First-principles data

compound & symmetry & case & method & result \\
\hline
Be12Au & I4/mmm & Cu substituting for Au, 1 in 4 & r2SCAN meta-GGA & near-Fermi-level density of states (DOS, window half-width ≈ 0.4 eV) 0.232 states/eV per atom \\
Ti6CN2(001) & P4_2/mnm, tetragonal & 9.1 Å film & HSE06 hybrid DFT & E_vac − EF 2.97 eV \\